We ran r²SCAN+rVV10//rev-vdW-DF2 on SiH3Cl adsorbed on Si-terminated MnP-type RhSi(011) (axes b < a < c) precovered with 4.4 PF3 per nm² (1.58 nm² cell) (remark: the same calculation in rev-vdW-DF2 missed its lab check on clean surfaces; an adsorbed state may be short-lived; it binds differently on the clean surface) and found that its adsorption energy penalty vs. the clean surface (positive = weaker binding) is 0.36 eV.
We ran r²SCAN on substitutional Ge neighboring interstitial C (Ge<sub>C</sub>–C<sub>i</sub>) in cubic diamond (carbon) (in its lowest form at each charge) and found that its relaxation volume at charge +1, Fermi level at the top of the valence band is 21.5 Å^3, its charge-state +1 relaxation volume, Fermi level pinned to the conduction band edge is 22.3 Å^3, its lowest (most negative or least positive) strain derivative of the formation energy among defect orientations, (001) biaxial tension, charge state +1, Fermi level at the valence band maximum is -1245 meV/%, its maximum dE_f/dε over defect orientations for biaxial tensile strain in the (001) plane, q = +1, E<sub>F</sub> at the VBM is -754 meV/%, its dE_f/dε for uniaxial stress ∥ [110] (ε > 0 in tension, q = +1, E<sub>F</sub> = E<sub>VBM</sub>, min. over orientations) is -648 meV/% and its max. dE_f/dε over orientations (uniaxial stress ∥ [110], tensile ε > 0, q = +1, E<sub>F</sub> = E<sub>VBM</sub>) is -323 meV/%.